According to DFT (r2SCAN), the (110) facet of NiRu2Hf3 [No. 123] (slab thickness = 4.5 Å) has a surface energy γ of 2.00 J m-2.